{"compound": "CdInPSe", "space_group": "R3m", "method": "r2SCAN+rVV10 shifted to the HSE06 gap", "long-wavelength index of refraction": 2.78, "electronic contribution to the dielectric constant": 7.74, "refractive index n (λ = 589 nm)": 3.07, "long-wavelength birefringence": 0.012, "589 nm birefringence": 0.011, "direct-transition absorption onset at α = 1 × 10⁴ cm⁻¹ [eV]": 1.42}
{"compound": "Ga1 Ge2 Na5", "space_group": "P2_1/m", "method": "r2SCAN shifted to the HSE06 gap", "long-wavelength index of refraction": 3.63, "electronic contribution to the dielectric constant": 13.1, "refractive index n (λ = 589 nm)": 3.24, "long-wavelength birefringence": 1.315, "589 nm birefringence": 1.020, "direct-transition absorption onset at α = 1 × 10⁴ cm⁻¹ [eV]": 1.02}